Calculated properties

orthorhombic Ni2TmP2 (space group Pnma) | DFT (r2SCAN) | density: 7.83 g/cm³ | energy above competing phases: 15 meV/atom | states at Fermi level: 0.52 per eV per atom